compound; space group; case; functional; remark; result
α-Ga2O3; R-3c; Cr on Ga's site, neutral, 3 unpaired electrons; DFT-HSE06; -; "minimum principal value of the onsite force-constant tensor Φ_ii of the chromium atom 23.4 eV/Å²; middle eigenvalue of the on-site force-constant matrix of Cr 25.2 eV/Å²; on-site force constant of Cr along the stiffest direction 25.2 eV/Å²"
α-cristobalite SiO2(101) surface with 4.9 single silanol groups per nm²; -; "N atom (in H3N2Ni; bonded to H, N and Ni; accepting an H bond from O) of the adsorbed product of the step O-Ni(acac)* + N2H4 → O-Ni(NHNH2)* + Hacac (earlier: Ni(acac)2 binds at O-H and loses acac as Hacac), coverage 0.61 × 10¹⁴ cm⁻²"; HSE06 ΔSCF on r²SCAN+rVV10 geometries; "not checked against measurements; the product may have lower forms"; N 1s XPS chemical shift referenced to the N atom bonded to N and 2 H in the free N2H4 molecule -0.24 eV
N2O* → NO* + N* on Mo(110) already carrying 2.9 × 10¹⁴ (CH3)3CN/cm²; -; A = 1.75 nm²; optB88-vdW//rev-vdW-DF2; "not checked against measurements; an adsorbed state may be short-lived; it may split as it lands"; ΔE_rxn (species adsorbed separately) -2.64 eV
bond scission in CHOH* to give CH* and OH* on Ir(111) with a pre-existing CH3C adlayer of density 5.8 nm⁻²; -; A = 1.03 nm²; harmonic transition-state theory on RPBE//rev-vdW-DF2; -; "log10 of the forward rate coefficient in s⁻¹ at 200 °C 5.6; log10 of the forward rate coefficient in s⁻¹ at 300 °C 6.9; log10 of the forward rate coefficient in s⁻¹ at 400 °C 7.8; base-10 logarithm of the per-site reverse rate constant in s⁻¹ at 300 °C and unit coverages 5.8"
B2H6 adsorbed on bare GaN(10-10); -; coverage 1.01 per nm², intact; RPBE-D3//r²SCAN+rVV10; "not checked against measurements; at best metastable, as a reacted form is lower in r2SCAN+rVV10"; E_slab+ads − E_slab − E_ads,free -0.55 eV
the reaction SiH3CH3* → CH3* + SiH3* on Si-terminated NiSi2(111) precovered with 1.7 PF3 per nm²; -; 1.15 nm² cell; harmonic transition-state theory on rev-vdW-DF2; "this method missed its lab check on clean surfaces' barriers; an adsorbed state may be short-lived"; base-10 logarithm of the per-site reverse rate constant in s⁻¹ at 300 °C and unit coverages -9.7
In-Ga-Zn oxide (amorphous, 10:1:1 metal atomic ratio); -; "O atom (bonded to 4 In; 2.61 Å from the defect) at interstitial H (charge +1; as a hydroxyl; nearest metals In at 2.5 Å, In at 2.6 Å, In at 2.6 Å, In at 2.8 Å and In at 3.1 Å)"; LAK on r²SCAN geometries; "such values missed their lab check; a learned potential made the glass; includes a lasting rearrangement of the glass"; oxygen-17 quadrupolar coupling C_Q -3.42 MHz
clean Ru(0001); -; C atom (bonded to 3 H and N) of intact adsorbed HNEtMe, coverage 0.99 × 10¹⁴ cm⁻²; r²SCAN ΔSCF on r²SCAN+rVV10 geometries; its lab check passed, but had no case like this; C 1s binding energy (referenced to the Fermi level, calibrated to one measured line) 285.61 eV
six-coordinate site of α-AlF3(01-12); -; reaction Al* + 3 F* + en(g) → Al vacancy + AlF3(en)(g) (en = ethylenediamine) at a top Al atom (originally bonded to 6 F), cell area 1.92 nm²; r²SCAN+rVV10; not checked against measurements; net reaction energy per atom removed 3.57 eV
amorphous In-Ga mixed oxide with a molar In-to-Ga ratio of 2:1; -; "O atom (bonded to 3 In; 3.38 Å from the defect) at interstitial H (charge -1; as H on metal; nearest metals Ga at 1.6 Å, In at 2.3 Å, In at 2.9 Å, In at 3.5 Å and In at 3.6 Å)"; HSE06 on r²SCAN geometries; "such values missed their lab check; a learned potential made the glass; usually not the lowest form at this charge; includes a lasting rearrangement of the glass"; oxygen-17 quadrupolar coupling C_Q 3.94 MHz
gaseous InH2(NEt2); -; name: (diethylamido)dihydridoindium; binary-encounter-Bethe (BEB) theory on G0W0 levels//ωB97X-D3(BJ); not checked against measurements; "total electron impact ionisation cross-section at 70 eV 19.8 Å²; total electron impact ionisation cross-section at 100 eV 19.3 Å²; total electron impact ionisation cross-section at 200 eV 15.4 Å²; total electron impact ionisation cross-section at 500 eV 9.14 Å²; total electron impact ionisation cross-section at 1000 eV 5.58 Å²"
amorphous In-Ga mixed oxide with a molar In-to-Ga ratio of 1:2; -; "O atom (bonded to 3 In; 3.40 Å from the defect) at an O vacancy (charge 0; the missing O was bonded to 1 In and 2 Ga; nearest metals Ga at 1.5 Å, In at 1.5 Å, Ga at 2.5 Å, Ga at 3.3 Å and In at 3.4 Å)"; DFT-r2SCAN; "not checked against measurements; a learned potential made the glass; with the core hole its sign may differ"; "O 1s BE shift (initial state only) vs. mean O BE of the defect-free film -0.75 eV; O 1s BE shift (initial state only, same atom, defective minus pristine) -0.23 eV"
In-Ga-Zn oxide (amorphous, 2:1:3 metal atomic ratio); -; "O atom (bonded to 3 In and 1 Zn; 3.59 Å from the defect) at interstitial H (charge -1; as a hydroxyl; nearest metals Zn at 2.5 Å, In at 2.7 Å, Zn at 2.7 Å, Zn at 2.8 Å and In at 3.1 Å)"; LAK on r²SCAN geometries; "such values missed their lab check; a learned potential made the glass; metals trap two of the electrons, and in HSE06 such forms are almost never as stable as charge +1; includes a lasting rearrangement of the glass"; oxygen-17 quadrupolar coupling C_Q 2.03 MHz
Ti5Si3 (pentatitanium trisilicide); #193; La_Si defect; RPBE on r²SCAN geometries; not checked against measurements; heat of solution of lanthanum (references: bulk La and bulk Si) 5.44 eV
C* on Si-terminated NbSi2(10-12) pre-covered with 13.7 Si nm⁻²; -; A = 1.53 nm²; RPBE//rev-vdW-DF2; "the same calculation in rev-vdW-DF2 missed its lab check on clean surfaces; the layer has a lower arrangement that the search missed"; "formation energy referenced to gas-phase CH4 and H2 2.07 eV; change in adsorbate binding energy from the clean surface (positive = weakened, negative = strengthened) -0.09 eV"
Ti on Ga's site with added H near the interface of amorphous HfO2 on amorphous InGaZnO4; -; 2.9 Å into the amorphous InGaZnO4 from interface 1; HISS; "one site in one model; not checked against measurements"; reaction energy of passivation with H2 as the atomic reservoir, E_F at midgap of amorphous InGaZnO4 (negative if exothermic) -1.83 eV